M-phase (P21/c) Hf₀.₅Zr₀.₅O₂ (1̄11) film with 6 layers of metal ions and vacuum on both sides, Hf and Zr in alternate planes, bare, doped with 1 Si for Hf per 44 Å² cell, dopants in the middle layers / PBEsol on r2SCAN+rVV10 geometries (remark: not checked against measurements) / Si solution energy E_sol (α-cristobalite as source, monoclinic HfO₂ as by-product) 1.999 eV per Si / magnitude of the doping-induced change in the vacuum-level step 0.39 eV
e + CHBr₃ → Br + CHBr₂+ + 2e (dissociative ionization, gas phase) / ωB97M-V//ωB97X-D3(BJ) / thermodynamic energy threshold E_thr at 0 K 10.54 eV